Crystal, Space group, Case, Functional, Remark, Result
HfZrGe2As2, P4mm, "P substituting for As (5-fold site), 1 in 8", r2SCAN, -, DOS within ~0.4 eV of EF 0.308 states/eV per atom
Zr2PdNiCu2Ga2, P-4m2, "neutral Zr vacancy, 32-atom cell", HSE06, -, DOS within ~0.4 eV of EF 0.343 states/eV per atom
Mg2AuAg, "P4/mmm, No. 123", "neutral Au antisite on the Ag site (AuAg), 32-atom host supercell", PBEsol, -, DOS within ~0.4 eV of EF 0.281 states/eV per atom
Y8C2Bi3Sb, "Amm2, No. 38", -, HSEsol+SOC, -, DOS within ~0.4 eV of EF 0.622 states/eV per atom
Ba2CuGa3Ge4, "C222, No. 21", "Zn-on-Ga substitution (ZnGa) (4-fold site), 1 in every 9 substituted", PBEsol, -, DOS within ~0.4 eV of EF 0.293 states/eV per atom
Ba2ZrCrO6, "Fm-3m, No. 225", "Nb-on-Cr substitution (NbCr), 1 in every 4 substituted", HLE17, -, DOS within ~0.4 eV of EF 0.297 states/eV per atom; spin polarization around the Fermi energy 85.68 %; total magnetic moment per cell 6.999 μB; maximum site-projected spin moment 2.622 μB
NbRuAu, "Cmcm, No. 63", "neutral Au-site vacancy (VAu), 36-atom host supercell", r2SCAN, -, DOS within ~0.4 eV of EF 0.510 states/eV per atom
HfZr3CN3, "P4mm, No. 99", -, r2SCAN, -, DOS within ~0.4 eV of EF 0.284 states/eV per atom
RuAl5, "I4/mcm, No. 140", -, LDA, -, DOS within ~0.4 eV of EF 0.460 states/eV per atom
Pd3Cu5, "Cmmm, No. 65", "neutral Cu-site vacancy (VCu) (site 2 of 3), 32-atom host supercell", HSE06, -, DOS within ~0.4 eV of EF 0.233 states/eV per atom
Ni2AuZn, P4/mmm, "neutral Au-on-Zn antisite, 32-atom cell", r2SCAN, -, DOS within ~0.4 eV of EF 0.769 states/eV per atom; spin polarization around the Fermi energy -56.33 %; total magnetic moment per cell 6.343 μB; maximum site-projected spin moment 0.440 μB
δ′-niobium nitride, "P63/mmc, No. 194", -, HSE06, -, DOS within ~0.4 eV of EF 0.142 states/eV per atom
SrAl12, C2/m, "Ga substituting for Al (site 3 of 3), 1 in 24", r2SCAN, -, DOS within ~0.4 eV of EF 0.388 states/eV per atom
MnPd7, "Fm-3m, No. 225", "neutral Pd-site vacancy (VPd) (next to 12 Pd), 32-atom host supercell", HSE12, not the ground state, DOS within ~0.4 eV of EF 0.363 states/eV per atom; spin polarization around the Fermi energy -64.65 %; maximum site-projected spin moment 4.567 μB
Cs3OsO4, I4/mmm, -, GAM, -, DOS within ~0.4 eV of EF 0.393 states/eV per atom; spin polarization around the Fermi energy 83.36 %; maximum site-projected spin moment 0.627 μB
cubic perovskite BaMoO3, -, -, rev-vdW-DF2, -, DOS within ~0.4 eV of EF 0.407 states/eV per atom
ScZr2Rh4Zn, "R-3m, No. 166", "Au-on-Zn substitution (AuZn), 1 in every 4 substituted", PBEsol, -, DOS within ~0.4 eV of EF 0.545 states/eV per atom
Ti2MoGe2Si4, "C222, No. 21", -, HSE06, -, DOS within ~0.4 eV of EF 0.241 states/eV per atom
Ta2Nb2Mn, I4/mmm, "Ti substituting for Ta, 1 in 10", HSE06, -, DOS within ~0.4 eV of EF 0.746 states/eV per atom
Sr2Ag3ZnAl4, "P-4m2, No. 115", "Pb-on-Al substitution (PbAl) (site 1 of 3), with 25% lead", r2SCAN, -, DOS within ~0.4 eV of EF 0.431 states/eV per atom
TaMoS2Se2, P2/m, -, HSEsol, -, DOS within ~0.4 eV of EF 0.332 states/eV per atom
ordered Ta0.5Nb0.5N, "P3m1, No. 156", -, r²SCAN-L, -, DOS within ~0.4 eV of EF 0.193 states/eV per atom
Ta5BGe3, "P63/mcm, No. 193", "neutral Ta-site vacancy (VTa) (17-fold site), 36-atom host supercell", r²SCAN+D3(BJ), -, DOS within ~0.4 eV of EF 0.381 states/eV per atom
Ba4Pd2Au, "R-3m, No. 166", -, r2SCAN, -, DOS within ~0.4 eV of EF 0.577 states/eV per atom